* amorphous In_5Sn_1O_x: r2SCAN meta-GGA (remark: a learned potential made the glass) ⟨d(In–O)⟩ 2.195 angstrom, ⟨d(Sn–O)⟩ 2.079 angstrom
* amorphous In-Ga-Sn-Zn oxide (In:Ga:Sn:Zn = 2:1:1:2): r2SCAN meta-GGA (remark: a learned potential made the glass) ⟨d(In–O)⟩ 2.197 angstrom, ⟨d(Sn–O)⟩ 2.083 angstrom, ⟨d(Zn–O)⟩ 2.045 angstrom